Simulation summary

| Compound | Space group | Method | Shear modulus [GPa] | Young's modulus [GPa] |
|---|---|---|---|---|
| Li4Fe3GaO8 | R-3m | r²SCAN+U | 80 | 201 |
| Sc3Te2 | Pnma | r²SCAN | 45 | 113 |
| Na2S4O6·2H2O | C2 | r²SCAN+rVV10 | 11 | 29 |
| TiCoPt | Cmcm | r²SCAN | 76 | 200 |
| Ca2PN3 | Cmce | r²SCAN | 77 | 192 |
| Rb2LiNbS4 | Fddd | r²SCAN+rVV10 | 9 | 23 |
| LiV2N3 | Cmcm | r²SCAN | 73 | 181 |
| ZrTeSe | P3m1 | r²SCAN+rVV10 | 21 | 51 |